Computed values

Q: What does r²SCAN give for Cs3Mg2CdF9 [P-3m1]?
A: The nearest-neighbour Mg–F distance is 2.04 Å, the nearest-neighbour Cd–F distance is 2.28 Å and the nearest-neighbour Cs–F distance is 3.00 Å.

Task: estimate the r²SCAN result for monoclinic Hf₄FeCuP₂ [Pm].
Answer: nearest-neighbour Cu–P distance 2.31 Å, nearest-neighbour Fe–P distance 2.35 Å, nearest-neighbour Hf–Fe distance 2.62 Å and nearest-neighbour Hf–P distance 2.65 Å